Calculated properties

Cs₂Cd₂BrCl₅ in Cm, #8 was studied in PET-MAD-S 1.6 (machine-learned potential), where its formation energy per atom equals -1.73 eV atom⁻¹.
Within HSE06 hybrid DFT, Hf₅ZrO₃ in P31m, #157 is found to have a volume per atom of 15.4 Å^3/atom.
Within RPA@r2SCAN, Ir₂AlSi in Fm3̄m, #225 is found to have a formation energy per atom of -0.53 eV atom⁻¹.
ZnBi₂ZrO₆ in R3, #146 was studied in r2SCAN+D3(BJ)-ATM, where its volume per atom equals 13.6 Å^3/atom.
Na2Li2TiO4 in C2/m was studied in r2SCAN meta-GGA, where its theoretical band gap equals 2.99 eV.
Within DFT (PBEsol), LiCa₃Ru₂Ga₆ in R3m, #160 is found to have a volume per atom of 17.9 Å^3/atom.
Ti₂Zr₃WC₃ in P3m1, #156 was studied in DFT-LDA, where its volume per atom equals 14.4 Å^3/atom.
Within SCAN+rVV10, β-V2N in P-31m is found to have a volume per atom of 10.3 Å^3/atom.
Within DFT (PBEsol), In₄AlGaN₆ in Pm, #6 (uniaxial [100] strain of +2%, laterally clamped) (remark: doubtful: the gap is so narrow that the bands may be crossed or inverted) is found to have a theoretical band gap of 0.08 eV.
La₂S₃ in R3̄c, #167 was studied in GW (G₀W₀@r2SCAN), where its theoretical smallest valence-to-conduction band gap at the same k-point equals 4.337 eV. Measurements on La2S3 (γ, Th3P4-defect structure, I-43d) find an optical gap of 2.8 eV.
Within r2SCAN+rVV10, HfSiGe₂O₈ in Pmmm, #47 is found to have an electron effective mass of 0.39 m_e.
Within DFT-LDA, Sn₂GeSi in I4̄2d, #122 is found to have a formation energy per atom of 0.09 eV atom⁻¹.